At the r2SCAN meta-GGA level, lanthanum substituting for barium (LaBa) (site 2 of 2) in Ba2NiP (R3m, No. 160) (site fraction 1/14) shows a unit-cell edge length a of 4.167 Å, a c lattice constant of 25.98 Å, an average nearest-neighbor distance at the 6-coordinate dopant site of 2.917 Å and an atomic volume change ΔΩ/Ω_0 of -1.345 %.

At the DFT-LDA level, the V(111) surface (Im-3m, No. 229) (d_slab = 16.2 Å) shows a WF of 4.14 eV. Experiment gives V (Im-3m) a work function of 4.3 eV (bulk).

At the r2SCAN meta-GGA level, the VPt3Zn2(101) surface (P4/mmm, No. 123) (d_slab = 10.7 Å) shows a density of states within about 0.2 eV of the Fermi energy of 0.520 states/eV per atom.

At the HSEsol level, the (11-20) surface of C40 TaSi2 (P6422) (10.3 Å film) shows a calculated band gap of 0.00 eV. When bulk TaSi2 (P6222) is measured, the band gap is 0 eV (a metal, no gap).